DFT results

DFT-PBE predicts that the (11-20) surface of TaW2C3 (P-6m2) (8.8 Å film) has a vacuum work function of 4.00 eV.

DFT (LDA) predicts that TiV4Si3 (101) (No. 140) (8.5-Å-thick slab) has a vacuum work function of 4.55 eV.

DFT-PBE predicts that CoAg (11-20) (No. 166) (5.4-Å-thick slab) has a vacuum work function of 4.23 eV.

DFT-PBEsol predicts that a (0001) film of Rh3Si2 (about 10 Å thick, with Pt for the outermost Rh) has a vacuum work function of 4.89 eV.

DFT (LDA) gives FeTi2S4 (001) (No. 12) (10.0-Å-thick slab) (remark: doubtful) a vacuum work function of 5.23 eV.

DFT-r2SCAN gives the (100) surface of YRh2Si2 (I4/mmm) (4.0 Å film) a vacuum work function of 4.31 eV.

DFT-PBE predicts that a (0001)-cut slab of technetium (thickness t ≈ 9 Å) has a vacuum work function of 4.65 eV.

DFT (LDA) gives iridium (001) (9.6-Å-thick slab) a vacuum work function of 5.68 eV. Experiment gives it a work function of 5.67 eV (fcc, single crystal, (001) face).

DFT-PBE gives the (100) surface of ScAu2 (I4/mmm) (5.3 Å film) a vacuum work function of 3.54 eV.

DFT-PBEsol predicts that Ni2PdSb4 (001) (No. 12) (10.6-Å-thick slab) has a vacuum work function of 4.58 eV.

DFT-r2SCAN gives ordered WSi1.5Ge0.5 (010) (No. 38) (4.6-Å-thick slab) a vacuum work function of 4.55 eV.

DFT-PBEsol predicts that the (11-20) surface of PbSnTe2 (R-3m) (6.8 Å film) has a vacuum work function of 4.39 eV.